{"compound": "CuAu-ordered Ga₀.₅Al₀.₅As", "space_group": "P-4m2", "system": "Al self-interstitial", "method": "r2SCAN with HSE06 band edges", "remark": "further charges may be stable", "(+/3+) CTL above the VBM [eV]": 0.29, "(+/3+) CTL below the CBM [eV]": 1.56}
{"compound": "marcasite FeS₂", "space_group": "Pnnm", "system": "Br atom occupying a S lattice site", "method": "hybrid DFT (HSE06)", "(0/+) CTL above the VBM [eV]": 1.24, "(0/+) CTL below the CBM [eV]": 1.00, "(-/0) CTL above the VBM [eV]": 2.04, "(-/0) CTL below the CBM [eV]": 0.20}
{"compound": "rhombohedral LaAlO₃", "system": "complex formed by a Mg atom occupying an Al lattice site and a N atom occupying an O lattice site", "method": "DFT (r2SCAN)", "(3+/4+) CTL above the VBM [eV]": -0.34, "(2+/3+) CTL above the VBM [eV]": 0.48, "(2-/-) CTL above the VBM [eV]": 1.53}
{"compound": "corundum-type Mg₄Nb₂O₉", "system": "Nb antisite on the Mg site, crystallographic site 4d, x/a = 1/3, y/b = 2/3, z/c = 0.31", "method": "r2SCAN with HSE06 band edges", "(2+/3+) CTL above the VBM [eV]": 3.50, "(2+/3+) CTL below the CBM [eV]": 1.77, "(+/2+) CTL above the VBM [eV]": 3.73, "(+/2+) CTL below the CBM [eV]": 1.54, "(0/+) CTL above the VBM [eV]": 4.37, "(0/+) CTL below the CBM [eV]": 0.90}
{"compound": "zinc-blende BP", "space_group": "F-43m", "system": "P vacancy", "method": "hybrid DFT (HSE06)", "(2-/-) CTL above the VBM [eV]": 1.32, "(2-/-) CTL below the CBM [eV]": 0.64}
{"compound": "alpha-SnSe", "system": "vacancy on the Se sublattice", "method": "DD-RSH-CAM", "remark": "further charges may be stable", "(0/2+) CTL above the VBM [eV]": 0.60, "(0/2+) CTL below the CBM [eV]": 0.37}
{"compound": "w-InN", "system": "C atom occupying a N lattice site", "method": "hybrid DFT (HSE06)", "remark": "further charges may be stable", "(-/0) CTL above the VBM [eV]": 0.54, "(-/0) CTL below the CBM [eV]": 0.13}
{"compound": "chalcopyrite CdSiAs2", "space_group": "I-42d", "system": "As vacancy", "method": "hybrid DFT (HSE06)", "remark": "further charges may be stable", "(+/3+) CTL above the VBM [eV]": 0.02, "(+/3+) CTL below the CBM [eV]": 1.41, "(0/+) CTL above the VBM [eV]": 0.33, "(0/+) CTL below the CBM [eV]": 1.10, "(-/0) CTL above the VBM [eV]": 0.43, "(-/0) CTL below the CBM [eV]": 1.00}
{"compound": "Sr2MgUO6", "space_group": "P21/c", "system": "Mg vacancy", "method": "r2SCAN with HSE06 band edges", "remark": "further charges may be stable", "(2+/4+) CTL above the VBM [eV]": 0.07, "(2+/4+) CTL below the CBM [eV]": 3.97, "(+/2+) CTL above the VBM [eV]": 0.57}
{"compound": "SrGe₂P₂", "space_group": "P4₂mc", "system": "vacancy on the P sublattice", "method": "DD-RSH-CAM", "(0/+) CTL above the VBM [eV]": 0.55, "(0/+) CTL below the CBM [eV]": 0.58, "(-/0) CTL above the VBM [eV]": 0.62, "(-/0) CTL below the CBM [eV]": 0.51}
{"compound": "Ag₂CdSnSe₃S", "space_group": "Cm", "system": "vacancy on the Sn sublattice", "method": "hybrid DFT (HSE06)", "(+/2+) CTL above the VBM [eV]": 0.37, "(+/2+) CTL below the CBM [eV]": 0.46, "(0/+) CTL above the VBM [eV]": 0.69, "(0/+) CTL below the CBM [eV]": 0.13}
{"compound": "HfZrO4", "space_group": "P21", "system": "Zr vacancy", "method": "r2SCAN with HSE06 band edges", "(3-/2-) CTL above the VBM [eV]": 1.74, "(3-/2-) CTL below the CBM [eV]": 3.97, "(4-/3-) CTL above the VBM [eV]": 1.84, "(4-/3-) CTL below the CBM [eV]": 3.86}
{"compound": "Cu₂P₇", "space_group": "C2/m", "system": "O atom occupying a P lattice site, Wyckoff position 8j (0.12, 0.34, 0.17)", "method": "DD-RSH-CAM", "remark": "further charges may be stable", "(-/0) CTL above the VBM [eV]": 0.86, "(-/0) CTL below the CBM [eV]": 0.42}
{"compound": "ordered W₀.₅Mo₀.₅S₂", "space_group": "Amm2", "system": "F atom occupying a S lattice site, Wyck. 4d, x/a = 0, y/b = 0.12, z/c = 0.33", "method": "hybrid DFT (HSE06)", "(-/0) CTL above the VBM [eV]": 1.33, "(-/0) CTL below the CBM [eV]": 0.20}
{"compound": "SrMoO₄", "space_group": "P2₁/c", "system": "vacancy on the O sublattice, at (0.12, 0.65, 0.61) on a 4e lattice site", "method": "r2SCAN with HSE06 band edges", "(2-/-) CTL above the VBM [eV]": 5.60, "(2-/-) CTL below the CBM [eV]": 0.14}
{"compound": "IrSb₂", "space_group": "P2₁/c", "system": "O atom occupying a Sb lattice site, at (0.16, 0.64, 0.32) on a 4e lattice site", "method": "DD-RSH-CAM", "(-/0) CTL above the VBM [eV]": 0.00, "(-/0) CTL below the CBM [eV]": 0.54}